Simulation summary

Calculations on gaseous TiF3(NH3) (name: amminetrifluorotitanium) with binary-encounter-Bethe (BEB) theory on Hartree-Fock orbitals with an ωB97M-V threshold (remark: not checked against measurements; Hartree-Fock's electronic state may differ from DFT's) yield a total ionisation cross section σ_ion for 8 eV electrons of 0.000513 Å², a total ionisation cross section σ_ion for 10 eV electrons of 0.0851 Å², a total ionisation cross section σ_ion for 12 eV electrons of 0.168 Å², a total ionisation cross section σ_ion for 15 eV electrons of 0.274 Å², a total ionisation cross section σ_ion for 20 eV electrons of 1.35 Å² and a total ionisation cross section σ_ion for 30 eV electrons of 4.00 Å².
With binary-encounter-Bethe (BEB) theory on Hartree-Fock orbitals with an ωB97M-V threshold, we obtain for gaseous Ir(Me-amd)(C2H4)2 (name: (N,N'-dimethylacetamidinato)bis(ethylene)iridium) (remark: not checked against measurements; Hartree-Fock's electronic state may differ from DFT's) a total ionisation cross section σ_ion for 8 eV electrons of 0.268 Å², a total ionisation cross section σ_ion for 10 eV electrons of 1.07 Å², a total ionisation cross section σ_ion for 12 eV electrons of 2.65 Å², a total ionisation cross section σ_ion for 15 eV electrons of 5.65 Å², a total ionisation cross section σ_ion for 20 eV electrons of 12.0 Å² and a total ionisation cross section σ_ion for 30 eV electrons of 21.7 Å².